Simulation summary

- In-Ga-Zn oxide (amorphous, 2:1:2 metal atomic ratio), 28 In atoms, defect-free, quenched sample 6: HSE06 on r2SCAN geometries (remark: such values missed their lab check, which had only other elements; a learned potential made the glass) mean absolute C_Q(¹¹⁵In) (all sites) 200 MHz, magnitude of the ¹¹⁵In quadrupole coupling constant C_Q averaged over the 4 atoms with 4 O nearest neighbors 253 MHz, magnitude of the ¹¹⁵In quadrupole coupling constant C_Q averaged over the 13 atoms with 5 O nearest neighbors 211 MHz, magnitude of the ¹¹⁵In quadrupole coupling constant C_Q averaged over the 11 atoms with 6 O nearest neighbors 169 MHz